DFT results

La₃AlB (Pm3̄m, cubic), using the La₃AlC cell parameters | PET-OMat-S (machine-learned potential) | aggregate compressional wave velocity VP 3.757 km s⁻¹ | transverse wave speed cT in a polycrystalline solid 1.809 km s⁻¹ | elastic Debye temperature θD 199.1 K
Pb₃Si₅ (Pmm2, orthorhombic), -0.5% uniaxial deformation along [100] | DFT (PBEsol) | D(E) averaged from about 0.2 eV below to about 0.2 eV above EF 0.292 states/eV per atom | strain-induced change in total energy 0.113 meV per atom | longitudinal stress in uniaxial tension (+) or compression (−) -0.242 GPa
Bi2InSbTe6, sheet | hybrid DFT (HSE06) (remark: doubtful) | EA 4.65 eV
CsPt₂S₃ (R3̄m, rhombohedral) | DFT (r2SCAN) | atomic volume 26.0 Å3/atom
Fe₂NiZn (P4/mmm, tetragonal) | DFT (PBEsol) | net magnetization 1.35 μB per atom
CaCdPt5Zn5 (P3m1) | WC | D(E) averaged from about 0.4 eV below to about 0.4 eV above EF 0.413 states/eV per atom
Fe₂Pt₃Ni₃ (P4mm, tetragonal) | PET-OMat-S (machine-learned potential) | ΔEf -0.15 eV per atom
Co₃Cu₂ (Immm, orthorhombic) | MACE-MPA-0 (machine-learned potential) | G_VRH 76.23 GPa | Young's modulus (Voigt–Reuss–Hill average) 198.8 GPa